First-principles data

formula	symmetry	theory	lowest ω_opt(Γ) (< 0 if imaginary) [cm-1]
NiPd₂Cu₂Co₃	P4̄m2	EAM (force field)	109.0
Ga6SbN2As5	Cm	PET-OMat-S (machine-learned potential)	32.66